Computed values

VWSiN [Pmm2, No. 25] was studied in HSE06, where its density of electronic states g(E) within roughly 0.2 eV on either side of the Fermi level equals 0.334 states/eV per atom and its mean Fermi velocity ⟨v<sub>F</sub>⟩ equals 4.141 10⁵ m/s.
ordered Ge<sub>0.125</sub>Si<sub>0.875</sub> [Cmm2, No. 35] (using the SnSi<sub>7</sub> cell parameters) was studied in HSE06, where its computed energy band gap equals 0.58 eV.
Within r²SCAN+SOC, ordered Zr<sub>0.5</sub>Ti<sub>0.5</sub>As [R-3m, No. 166] is found to have a heat of formation of -1.12 eV atom⁻¹.
Mo<sub>4</sub>WNb [Cmm2, No. 35] was studied in r2SCAN, where its λ equals 0.316 and its mean free path of electrons at 300 K equals 14.53 nm.